W3P2N [P-62c] / RPA@r2SCAN (remark: doubtful: the cell and its end members may not have kept one structure) / formation energy referenced to the P$\bar{6}$m2 phases of WN and WP: 261.0 meV/atom